Simulation summary

gamma-germanium monoselenide (space group P6₃mc)
functional: r2SCAN+rVV10
single-axis rms displacement u_rms (Ge, 298 K): 0.134 Å
single-axis rms displacement u_rms (Se, 298 K): 0.131 Å

L21 Fe₂TiGe, at 600 K
functional: DFT (r2SCAN)
frequency at 50% cumulative lattice thermal conductivity: 168 cm-1
frequency at 90% cumulative lattice thermal conductivity: 281 cm-1

Ag₂SiP₂ (space group I4̄2d), holes in the valence band
functional: HSE06 + SOC
highest power factor normalised by the relaxation time at 300 K: 7.2 ×10¹⁰ W/(m K² s)
highest power factor normalised by the relaxation time at 600 K: 24 ×10¹⁰ W/(m K² s)
highest power factor normalised by the relaxation time at 900 K: 40 ×10¹⁰ W/(m K² s)

Tl₂GeSe₃ (space group P1̄)
functional: r2SCAN and r2SCAN+rVV10
highest polar LO phonon frequency: 313 cm-1